According to HSE06, gallium incorporated on the silicon sublattice ($\mathrm{Ga_{Si}}$) in Ni2 Sc2 Si1 [Immm] (16.7% Ga) has an electronic density of states near the Fermi level (within about 0.4 eV) of 0.459 states/eV per atom. At the WC level, Co1 Hf3 Sb2 Zr3 [P$\bar{6}$2m] shows an electronic density of states near the Fermi level (within about 0.4 eV) of 0.839 states/eV per atom. According to r2SCAN, a neutral boron interstitial ($\mathrm{B_{i}}$) in Ag3 Se3 Sr1 [R$\bar{3}$] (28-atom cell) has an electronic density of states near the Fermi level (within about 0.4 eV) of 0.307 states/eV per atom. At the HSE12s level, a neutral bismuth-on-arsenic antisite ($\mathrm{Bi_{As}}$) in As1 Bi3 Ga4 [P$\bar{4}$3m] (32-atom cell) shows an electronic density of states near the Fermi level (within about 0.4 eV) of 0.033 states/eV per atom. According to PBEsol, a neutral titanium self-interstitial ($\mathrm{Ti_{i}}$) in P2 Ti1 W1 [P$\bar{3}$m1] (36-atom cell) has an electronic density of states near the Fermi level (within about 0.4 eV) of 0.456 states/eV per atom. According to HLE17, Zn substituting for In (site 1 of 3) in RhIn6 [P4/mmm] (8.33% Zn) has an electronic density of states near the Fermi level (within about 0.4 eV) of 0.395 states/eV per atom. At the SOGGA level, Al1 Co2 Si2 [P$\bar{3}$m1] shows an electronic density of states near the Fermi level (within about 0.4 eV) of 0.329 states/eV per atom. According to PBEsol, a neutral magnesium vacancy ($\mathrm{V_{Mg}}$) in Mg2 Ni3 Sc3 [P6$_3$/mcm] (32-atom cell) has an electronic density of states near the Fermi level (within about 0.4 eV) of 0.797 states/eV per atom. At the r2SCAN level, arsenic incorporated on the tin sublattice ($\mathrm{As_{Sn}}$) in Sn1 V3 [P4/mmm] (1 in 8) shows an electronic density of states near the Fermi level (within about 0.4 eV) of 0.851 states/eV per atom. According to OFR2, Ag6 Al2 La1 [P4/mmm] has an electronic density of states near the Fermi level (within about 0.4 eV) of 0.424 states/eV per atom. At the PBEsol level, a neutral palladium vacancy ($\mathrm{V_{Pd}}$) (site 4 of 5) in In1 Pd14 Sb1 [P4/mmm] (32-atom cell) shows an electronic density of states near the Fermi level (within about 0.4 eV) of 1.131 states/eV per atom. At the LDA level, Cl6 Rb2 Tc1 [Fm$\bar{3}$m] shows an electronic density of states near the Fermi level (within about 0.4 eV) of 0.855 states/eV per atom. At the r2SCAN level, gallium incorporated on the zinc sublattice ($\mathrm{Ga_{Zn}}$) (site 1 of 2) in Au10 Bi1 Zn2 [P$\bar{1}$] (1 in 4) shows an electronic density of states near the Fermi level (within about 0.4 eV) of 0.315 states/eV per atom. According to HSEsol, a neutral nickel-on-silicon antisite ($\mathrm{Ni_{Si}}$) in Mg$_2$Ni$_3$Si Laves phase (24-atom cell) has an electronic density of states near the Fermi level (within about 0.4 eV) of 0.371 states/eV per atom. At the PBEsol level, a neutral niobium vacancy ($\mathrm{V_{Nb}}$) (next to 4 C and 2 N) in C1 N4 Nb2 Ti3 [I4mm] (50-atom cell) shows an electronic density of states near the Fermi level (within about 0.4 eV) of 0.371 states/eV per atom. At the HSE06 level, iron incorporated on the nickel sublattice ($\mathrm{Fe_{Ni}}$) in Ni1 Ru2 Sc3 [P4/mmm] (1 in 4) shows an electronic density of states near the Fermi level (within about 0.4 eV) of 0.364 states/eV per atom, a spin polarization P close to the Fermi level of -3.15 %, a net spin magnetisation per cell of 2.554 μ_B and a largest on-site spin moment of 3.106 μ_B. According to PBEsol, TaNb2Fe8Al [P3m1] (remark: doubtful) has an electronic density of states near the Fermi level (within about 0.4 eV) of 1.199 states/eV per atom, a spin polarization P close to the Fermi level of -1.36 % and a largest on-site spin moment of 1.079 μ_B. According to PBEsol, boron incorporated on the carbon sublattice ($\mathrm{B_{C}}$) in C1 Cr5 Ge3 [P6$_3$/mcm] (16.7% B) has an electronic density of states near the Fermi level (within about 0.4 eV) of 0.957 states/eV per atom, a spin polarization P close to the Fermi level of -0.45 %, a net spin magnetisation per cell of 20.25 μ_B and a largest on-site spin moment of 0.728 μ_B. At the PBEsol level, aluminum incorporated on the tin sublattice ($\mathrm{Al_{Sn}}$) (5-fold site) in Rh4 Sn3 Sr2 Zn1 [C222] (1 in 9) shows an electronic density of states near the Fermi level (within about 0.4 eV) of 0.447 states/eV per atom. According to HSE12s, a neutral Mg-on-La antisite in MgLa2Zn3Al4 [P-4m2] (30-atom cell) has an electronic density of states near the Fermi level (within about 0.4 eV) of 0.302 states/eV per atom. According to HSE06, Ba2 O10 Ru3 [P$\bar{1}$] has an electronic density of states near the Fermi level (within about 0.4 eV) of 0.321 states/eV per atom. According to HSE12s, hafnium incorporated on the lanthanum sublattice ($\mathrm{Hf_{La}}$) in Cu1 Ir2 La2 [C2/m] (1 in 12) has an electronic density of states near the Fermi level (within about 0.4 eV) of 0.477 states/eV per atom. At the r²SCAN+SOC level, a neutral Ir vacancy (site 2 of 3) in Sc2Ir5B4 [Fmmm] (33-atom cell) shows an electronic density of states near the Fermi level (within about 0.4 eV) of 0.343 states/eV per atom. According to r2SCAN, a neutral hafnium vacancy ($\mathrm{V_{Hf}}$) in Hf1 N2 Nb2 W1 [P4mm] (24-atom cell) has an electronic density of states near the Fermi level (within about 0.4 eV) of 0.578 states/eV per atom. At the PBEsol level, cobalt incorporated on the nickel sublattice ($\mathrm{Co_{Ni}}$) (site 5 of 5) in Ni12 Pt1 Sb3 [P4/mmm] (8.33% Co) shows an electronic density of states near the Fermi level (within about 0.4 eV) of 1.219 states/eV per atom, a spin polarization P close to the Fermi level of -6.51 %, a net spin magnetisation per cell of 0.829 μ_B and a largest on-site spin moment of 0.137 μ_B. According to HSE06, Zr substituting for La (site 1 of 2) in CaLa5S8 [I-4] (1 in 10) has an electronic density of states near the Fermi level (within about 0.4 eV) of 0.166 states/eV per atom. At the PBEsol level, a neutral nitrogen interstitial ($\mathrm{N_{i}}$) in Au12 Mg1 Pd3 [P4/mmm] (32-atom cell) shows an electronic density of states near the Fermi level (within about 0.4 eV) of 0.330 states/eV per atom. According to LDA, FeSn2 [Fmmm] has an electronic density of states near the Fermi level (within about 0.4 eV) of 0.654 states/eV per atom and a largest on-site spin moment of 1.635 μ_B. When FeSn2 (C16 (CuAl2 type), I4/mcm) is measured, the ordered moment is 1.64 μB (for Fe, 5 K). According to HSE06, a neutral oxygen interstitial ($\mathrm{O_{i}}$) in Cu1 Nb3 [P4/nmm] (32-atom cell) has an electronic density of states near the Fermi level (within about 0.4 eV) of 0.587 states/eV per atom. At the r2SCAN level, In2 Sc3 Te6 [C2/m] shows an electronic density of states near the Fermi level (within about 0.4 eV) of 0.257 states/eV per atom. According to HSE06, Ta substituting for Zr in Zr4PtSi [P4/mcc] (12.5% Ta) has an electronic density of states near the Fermi level (within about 0.4 eV) of 0.653 states/eV per atom. At the HSE06 level, Sr2Cu2SiGe3 [Pm] shows an electronic density of states near the Fermi level (within about 0.4 eV) of 0.256 states/eV per atom.